DFT results

MACE-MPA-0+D3(BJ) (machine-learned potential) gives LaLuSe3 (space group Pnma) a heat of formation of -2.01 eV/atom.
HSE06 hybrid DFT predicts that CaPb2Te3 (space group C2/m) has a crystal density of 6.795 g cm⁻³, a ⟨dNN⟩ of 3.219 Å, a cell parameter a of 7.939 Å, a unit-cell edge length b of 13.74 Å, a unit-cell parameter c of 7.953 Å and a conventional-cell β of 109.4 degrees.
r2SCAN meta-GGA predicts that MgZrCu4 (space group F-43m) has a N(E) within ~0.2 eV of EF of 0.408 states/eV per atom.
r2SCAN meta-GGA gives In2GaAlSb4 (space group Amm2) (ε_biax = +1% in the (001) plane) a lowest Γ-point phonon frequency excluding acoustic modes (imaginary reported as negative) of 36.54 cm^-1.
r2SCAN meta-GGA gives CdGa2GeAs4 (space group I-42m) a crystal density of 5.396 g cm⁻³, a ⟨dNN⟩ of 2.470 Å, a cell parameter a of 5.813 Å, a unit-cell parameter c of 11.37 Å and a mean distance d_avg of the 4 nearest atoms from the Ge site of 2.439 Å.
r2SCAN meta-GGA gives Cd4HgS4Te (space group Imm2) a compression modulus of 55 GPa.
In the lab, Ca3N2 (cubic, Ia-3) shows a density of 2.64 g/cm³. r2SCAN meta-GGA gives calcium nitride (space group C2/m) a cell parameter a of 14.91 Å, a unit-cell edge length b of 3.787 Å, a unit-cell parameter c of 9.321 Å, a crystal density of 2.853 g cm⁻³, a ⟨dNN⟩ of 2.388 Å and a conventional-cell β of 100.5 degrees.
HSE06 hybrid DFT predicts that Mn5Ga2Ge (space group I-4m2) (ε_biax = +1% in the (001) plane) (remark: not the ground state) has a N(E) within ~0.4 eV of EF of 0.397 states/eV per atom and a maximum spin magnetic moment on a single atom of 4.457 μ_B.
WC predicts that Ga2AlP3 (space group Cm) (external pressure of 2 GPa) has a harmonic average of the effective mass of holes over crystal directions of 0.314 m0.
GW (G0W0@r2SCAN) gives LaMoN3 (space group Ama2) (in the YMoN3 lattice) a calculated electronic band gap of 2.00 eV.
PBEsol+DMFT predicts that PtMo2Se4Te2 (space group P3m1) has a maximum PM-phase persistent d-shell moment of 0.063 μ_B, a maximum instantaneous local moment of a d shell of 1.782 μ_B and a m*/m_band of 1.010.
MACE-MPA-0 (machine-learned potential) predicts that Cu2ZnGeSTe3 (space group Cm) (+2.4% biaxial strain in the (001) plane) has an E_strained − E_unstrained of 4.919 meV/atom and a half-trace of the in-plane stress tensor (compression negative) of 1.230 GPa.
GLLB-SC gives InGa5Al2P2As6 (space group Fmm2) (ε_biax = -4.5% in the (001) plane) a calculated electronic band gap of 1.47 eV.
HSE06 hybrid DFT predicts that In2GaBNP3 (space group P1) has a V/N of 17.4 Å^3/atom.
DFT (PBEsol) predicts that Bi2ScS4I (space group C2/m) has a crystal density of 5.899 g cm⁻³, a ⟨dNN⟩ of 2.697 Å, a cell parameter a of 12.47 Å, a unit-cell edge length b of 3.845 Å, a unit-cell parameter c of 9.348 Å and a conventional-cell β of 115.6 degrees.
rMS-RPBEl gives CrHfPt6 (space group P4/mmm) a heat of formation of -0.73 eV/atom.